{"compound": "WMoTe4", "space_group": "P-6m2", "method": "rev-vdW-DF2", "volume [Å³ per atom]": 25}
{"compound": "AgAuB2C2", "space_group": "P-3m1", "system": "-3% (0001) biaxial strain", "method": "rev-vdW-DF2", "volume [Å³ per atom]": 11}